Simulation summary

Al2Ga5As5Sb2 [R3m, no. 160] (+4.5% uniaxial strain along [0001], other dimensions held) was studied in SG4, where its energy difference ΔE with respect to the unstrained lattice equals 18.11 meV/atom and its uniaxial tensile stress (negative in compression) equals 5.245 GPa.